Within r2SCAN+rVV10, a Hf atom (bonded to 3 N and 5 C, and to O of the surface) of intact adsorbed HfCp(NMe2)3 on HfO2 (amorphous, 6.7 surface OH per nm²) (coverage = 0.84/nm2) (remark: one small patch, and a learned potential made the glass; at best metastable, as a reacted form is lower; a bond of the surface opens) is found to have a shortest Hf–N bond of 2.08 Å, a maximum bond distance r_max(Hf–N) of 2.30 Å, a shortest Hf–C bond of 2.55 Å, a maximum bond distance r_max(Hf–C) of 2.62 Å, an adsorbate–surface Hf–O bond length of 2.14 Å and a vertical offset Δz from the highest non-H atom of the pre-adsorption surface of 1.9 Å.